Calculated properties

According to r2SCAN, a Zn atom (bonded to 4 O; to 5 O without the defect; 3.46 Å from the defect) at an O vacancy (charge +2; the missing O was bonded to 2 In and 1 Zn; nearest metals In at 2.0 Å, In at 2.1 Å, Zn at 2.8 Å, Zn at 3.5 Å and Ga at 3.6 Å) in amorphous InGaZnO$_4$ (remark: not checked against measurements; a learned potential made the glass; includes a lasting rearrangement of the glass; without the cell's charged background, about 0.2 eV higher per unit of positive charge; with the core hole its sign may differ) has an initial-state Zn 1s binding-energy shift (relative to its element's mean in the defect-free film) of -0.54 eV and an initial-state Zn 1s binding-energy shift (relative to the same atom without the defect) of 0.63 eV.